BiSbTe3 (P21/m) | HSEsol | calculated VBM–CBM gap: 0.30 eV
Mo$_{2}$WS$_{3}$Te$_{3}$, nanosheet | DFT (PBE) | calculated VBM–CBM gap: 1.01 eV